Calculated properties

a (102)-oriented ErAsTe surface (Pnma, no. 62) was studied in r2SCAN+rVV10, where its surface formation energy equals 0.93 J m⁻².
Within r2SCAN+rVV10, the (110) facet of silver zinc aluminum selenide AgZn2AlSe4 (I-42m, no. 121) is found to have a surface formation energy of 0.55 J m⁻².
Within r²SCAN, the (113) surface of Sc2CoIn8 (P4/mmm) (no spin) is found to have a surface formation energy of 0.76 J m⁻².
a (001)-oriented intermetallic Yb3Sn5 surface (Cmcm, no. 63) was studied in r²SCAN, where its surface formation energy equals 0.73 J m⁻².
Within r²SCAN, the (010) surface of LiBiSiO4 (Pnma) is found to have a surface formation energy of 0.53 J m⁻².
Within r²SCAN, the (211) facet of yttrium fluoride YF3 (Pm-3m, no. 221) is found to have a surface formation energy of 0.79 J m⁻².
a (210)-oriented SiS surface (Pnma, no. 62) was studied in r2SCAN+rVV10, where its surface formation energy equals 0.18 J m⁻².
Within r2SCAN+rVV10, a (10-10)-oriented NiAs-type TiSb surface (P6_3/mmc, no. 194) is found to have a surface formation energy of 1.32 J m⁻².
Within r²SCAN, a (11-26)-oriented intermetallic HfZr2Co9 surface (R-3m, no. 166) is found to have a surface formation energy of 2.31 J m⁻².
The (111) facet of indium selenide In3Se4 (I-42m, no. 121) was studied in r2SCAN+rVV10, where its surface formation energy equals 0.28 J m⁻².
The (21-30) surface of Ag6Cd (R-3) was studied in r²SCAN, where its surface formation energy equals 0.93 J m⁻².
Within r2SCAN+rVV10, the (101) facet of indium tin telluride In4SnTe7 (Pmn2_1, no. 31) is found to have a surface formation energy of 0.37 J m⁻².
The (001) facet of calcium vanadium oxide Ca2V2O7 (P-1, no. 2) was studied in r²SCAN, where its surface formation energy equals 0.51 J m⁻².
When CaO (Fm-3m) is measured, the mean surface energy is 1.31 J/m² (heat of solution). Within r2SCAN+rVV10, the (0001) facet of calcium oxide CaO (P6_3/mmc, no. 194) is found to have a surface formation energy of 0.81 J m⁻².
Within r²SCAN, the (10-14) surface of Y2PS (R-3m) is found to have a surface formation energy of 0.78 J m⁻².
Within r²SCAN, the (10-12) surface of ScVB4 (P6/mmm) is found to have a surface formation energy of 2.77 J m⁻².